{"compound": "amorphous InGaZnO4", "system": "O atom (bonded to 2 Ga and 1 Zn; 2.80 Å from the defect) at an O vacancy holding two H (charge 0; as two H on metals; the missing O was bonded to 1 Ga and 3 Zn; nearest metals Zn at 1.7 Å, Zn at 1.9 Å, Zn at 2.5 Å, Ga at 3.1 Å and In at 3.4 Å)", "method": "LAK on r2SCAN geometries", "remark": "such values missed their lab check; a learned potential made the glass", "NQCC C_Q for ¹⁷O [MHz]": 3.13}
{"compound": "In-Zn-O in the amorphous phase (In:Zn at. ratio 1:2)", "system": "O atom (bonded to 3 In and 1 Zn; 3.79 Å from the defect) at an O vacancy (charge 0; the missing O was bonded to 3 In and 1 Zn; nearest metals In at 1.2 Å, Zn at 2.1 Å, In at 2.3 Å, In at 3.1 Å and In at 3.2 Å)", "method": "HSE06 on r2SCAN geometries", "remark": "such values missed their lab check; a learned potential made the glass; the structure isn't a minimum in HSE06", "NQCC C_Q for ¹⁷O [MHz]": 5.22}
{"compound": "a-In–Ga–Zn–O with cation ratio In:Ga:Zn = 2:1:1", "system": "O atom (bonded to 2 In and 1 Ga; 3.14 Å from the defect) at an O vacancy holding one H (charge -1; as H on metal; the missing O was bonded to 2 Ga and 1 Zn; nearest metals Ga at 1.7 Å, Ga at 1.9 Å, Zn at 2.4 Å, Ga at 2.6 Å and Ga at 3.7 Å)", "method": "LAK on r2SCAN geometries", "remark": "such values missed their lab check; a learned potential made the glass; the structure isn't a minimum in HSE06; metals trap two of the electrons, and in HSE06 such forms are almost never as stable as charge +1", "NQCC C_Q for ¹⁷O [MHz]": 4.37}
{"compound": "Ga-Zn-O in the amorphous phase (Ga:Zn at. ratio 5:1)", "system": "O atom (bonded to 3 Ga; to 2 Ga and 1 Zn without the defect; 3.54 Å from the defect) at interstitial H (charge +1; as a hydroxyl; nearest metals Ga at 2.3 Å, Ga at 2.4 Å, Ga at 2.5 Å, Ga at 2.5 Å and Ga at 3.1 Å)", "method": "r2SCAN", "remark": "such values missed their lab check; a learned potential made the glass", "NQCC C_Q for ¹⁷O [MHz]": 4.72, "quadrupolar asymmetry": 0.57}
{"compound": "a-In–Ga–Zn–O with cation ratio In:Ga:Zn = 1:1:2", "system": "O atom (bonded to 1 In and 3 Zn; 2.96 Å from the defect) at interstitial H (charge -1; as H on metal; nearest metals Zn at 1.7 Å, Zn at 1.8 Å, Ga at 2.2 Å, Zn at 2.9 Å and Zn at 3.1 Å)", "method": "HSE06 on r2SCAN geometries", "remark": "such values missed their lab check; a learned potential made the glass; usually not the lowest form at this charge; includes a lasting rearrangement of the glass", "NQCC C_Q for ¹⁷O [MHz]": -1.73}
{"compound": "a-In–Ga–Zn–O with cation ratio In:Ga:Zn = 1:3:6", "system": "O atom (bonded to 1 In and 3 Zn; 3.94 Å from the defect) at interstitial H (charge +1; as a hydroxyl; nearest metals Zn at 2.4 Å, Zn at 2.5 Å, Zn at 2.5 Å, Zn at 2.6 Å and Ga at 2.8 Å)", "method": "r2SCAN", "remark": "such values missed their lab check; a learned potential made the glass", "NQCC C_Q for ¹⁷O [MHz]": -3.57, "quadrupolar asymmetry": 0.09}
{"compound": "a-In–Ga–Zn–O with cation ratio In:Ga:Zn = 3:2:1", "system": "O atom (bonded to 3 In and 1 Zn at 1.93 to 2.30 Å), quenched structure 1, no defects", "method": "r2SCAN", "remark": "such values missed their lab check; a learned potential made the glass; the sign means little, as η is near 1", "NQCC C_Q for ¹⁷O [MHz]": -2.08, "quadrupolar asymmetry": 0.95}
{"compound": "a-In–Ga–Zn–O with cation ratio In:Ga:Zn = 4:2:3", "system": "O atom (bonded to 2 In and 2 Zn; to 2 In and 1 Zn without the defect; 3.08 Å from the defect) at interstitial H (charge -1; as H on metal; nearest metals In at 2.0 Å, In at 2.0 Å, In at 2.3 Å, Zn at 3.0 Å and Zn at 3.0 Å)", "method": "LAK on r2SCAN geometries", "remark": "such values missed their lab check; a learned potential made the glass; usually not the lowest form at this charge; includes a lasting rearrangement of the glass", "NQCC C_Q for ¹⁷O [MHz]": 2.68}